HSE06 gives a Ga-on-Si substitution complexed with a vanadium-on-Si substitution in 4H-SiC (4H polytype, charge -1, spin 1/2, on the hexagonal site of Si and the quasi-cubic site of Si, about Cs symmetry, nucleus: V with 4 C at 1.92 to 1.98 Å, part of the defect and with the most spin) (remark: transition-metal guests' couplings missed their lab check; the orbital term is left out, and may be large) an A<sub>iso</sub>(⁵¹V) of -64.4 MHz and an A<sub>dip</sub>(⁵¹V) (A<sub>∥</sub> = A<sub>iso</sub> + 2A_dip) of -93.8 MHz.